First-principles data

Task: estimate the HISS + transition-state theory with r2SCAN prefactors result for interstitial H in amorphous In-Ga-Zn oxide (In:Ga:Zn = 1:3:2) (mean over sites) (remark: a learned potential made the glass; not checked against measurements; in r2SCAN it would probably ionise first at some sites; a larger cell would probably lower r2SCAN's barrier at some sites).
Answer: log10 of the hop rate (s⁻¹) for the lowest-barrier jump of metal-bound H to form a hydroxyl, charge state -1, 100 °C -2.9, log10 of the hop rate (s⁻¹) for the lowest-barrier jump of metal-bound H to form a hydroxyl, charge state -1, 250 °C 1.6 and log10 of the hop rate (s⁻¹) for the lowest-barrier jump of metal-bound H to form a hydroxyl, charge state -1, 400 °C 4.2

Q: What does HISS + transition-state theory with r2SCAN prefactors give for an interstitial H2 molecule in amorphous InGaZnO4 of low density (5.53 g/cm³) (mean over sites beside voids) (remark: a learned potential made the glass; not checked against measurements)?
A: The log10 of the lowest-barrier hop rate per second for H₂ migration, charge 0, at 100 °C is 3.3, the log10 of the lowest-barrier hop rate per second for H₂ migration, charge 0, at 250 °C is 5.8 and the log10 of the lowest-barrier hop rate per second for H₂ migration, charge 0, at 400 °C is 7.1.